| Crystal | Space group | Functional | Highest polar longitudinal frequency [cm-1] |
|---|---|---|---|
| Ag2HgI4 (silver tetraiodomercurate) | I-4, tetragonal | r2SCAN and r2SCAN+rVV10 | 134 |
| Hf3SiO8 | I-42m, tetragonal | DFT (r2SCAN) | 929 |
| BaGd2O4 | Fd-3m | r2SCAN and HSE06 | 531 |
| Y3VO6 | R-3, rhombohedral | r2SCAN+U and HSE06 | 665 |
| melilite-type K2CoV2O7 | - | r2SCAN+U and HSE06 | 987 |
| Zn3Ti2O7 | Cmc21, orthorhombic | DFT (r2SCAN) | 746 |
| La3AuGeS7 | P63 | DFT (r2SCAN) | 424 |
| CaSn2O4 | Imma, orthorhombic | DFT (r2SCAN) | 641 |
| CaSc2ZrO6 | R3, rhombohedral | DFT (r2SCAN) | 711 |
| TbWB4 | Pbam, orthorhombic | DFT (r2SCAN) | 833 |
| KV(HPO3)2 | Cmc21, orthorhombic | r2SCAN+U and HSE06 | 2557 |
| Sr3Cu2O4F2 | I4/mmm | r2SCAN and HSE06 | 664 |
| C12H16AgBF4N4O2 | P-4, tetragonal | r2SCAN and r2SCAN+rVV10 | 3100 |
| rock-salt manganese selenide | - | r2SCAN and HSE06 | 232 |
| CaFeF5 | P21/c | r2SCAN+U and HSE06 | 662 |
| Sr2ZnBiSb | Cmc21, orthorhombic | r2SCAN and r2SCAN+rVV10 | 169 |
| Ca2ZnF6 | P21/c, monoclinic | DFT (r2SCAN) | 502 |
| LaMoO4 | Cmcm, orthorhombic | r2SCAN+U and HSE06 | 903 |
| GaAlSb2 | I-42d | r2SCAN and r2SCAN+rVV10 | 324 |
| CaMn2PN | Cmcm, orthorhombic | r2SCAN and HSE06 | 809 |
| RbPb2Br5 | I4/mcm, tetragonal | r2SCAN and r2SCAN+rVV10 | 153 |
| Ag3PO4 (silver phosphate) | Pmn21, orthorhombic | DFT (r2SCAN) | 1049 |
| BaSr(SeO4)2 | R-3, rhombohedral | DFT (r2SCAN) | 909 |
| MgMn(CO3)2 | R-3, rhombohedral | r2SCAN+U and HSE06 | 1589 |